Simulation summary

RPBE//rev-vdW-DF2 gives the reaction Ru(C2H5)* → Ru(C2H4)* + H* on Ru(0001) (remark: the barrier may be too low, as DFT didn't follow the whole path) an ETS − EIS, with the adsorbed reactant as initial state of 0.19 eV.
optB88-vdW//rev-vdW-DF2 gives the reaction N2H4* → NH2NH* + H* on Mo(110) precovered with 8.0 O per nm² (1.12 nm² cell) (remark: the same calculation in rev-vdW-DF2 missed its lab check on clean surfaces' barriers; the barrier may be too high, as the path starts above the reactants' lowest state) an ETS − EIS, with the adsorbed reactant as initial state of 1.11 eV, a reverse barrier height, Eb,rev, from products at infinite separation on the surface of 1.77 eV and a difference in gas-referenced transition-state energy between the covered and clean surfaces (covered − clean) of 0.42 eV.